{"formula": "the reaction cyclo[C(O)CHCH2CHCHCHCHCH]* → cyclo[CCHCH2CHCHCHCHCH]* + O* on Rh(100)", "xc": "rev-vdW-DF2", "oxygen-carbon distance in the activated complex (bond being broken) [Å]": 2.31, "magnitude of the TS imaginary frequency with the slab atoms held fixed [1/cm]": 224, "q_Bader(ads) at the TS [e]": -0.84, "zero-point energy contribution to the forward activation barrier [eV]": -0.11}
{"formula": "the reaction HCOOH* → CHOH* + O* on Mo(321) precovered with 2.4 (Cp) per nm²", "case": "1.67 nm² cell", "xc": "rev-vdW-DF2", "remark": "the layer has a lower arrangement that the search missed", "oxygen-carbon distance in the activated complex (bond being broken) [Å]": 1.77, "magnitude of the TS imaginary frequency with the slab atoms held fixed [1/cm]": 282, "q_Bader(ads) at the TS [e]": -1.16, "zero-point energy contribution to the forward activation barrier [eV]": -0.02}